Crystal & Symmetry & System & Theory & Result \\
\hline
LiAgTaNbO6 & R3, #146 & - & PBEsol & Debye temperature derived from elastic moduli 408.1 K \\
HfTi3N4 & R-3m & - & r2SCAN & density of states N(E) averaged over approximately E_F ± 0.4 eV 0.372 states/eV per atom \\
TaWMoS6 & Cm, #8 & two-dimensional crystal, 2-layer slab & r²SCAN+rVV10 & E_vac − E_F 5.96 eV \\
ordered Zr0.5Ti0.5SeTe & - & two-dimensional crystal & LDA & density of states N(E) averaged over approximately E_F ± 0.4 eV 0.331 states/eV per atom \\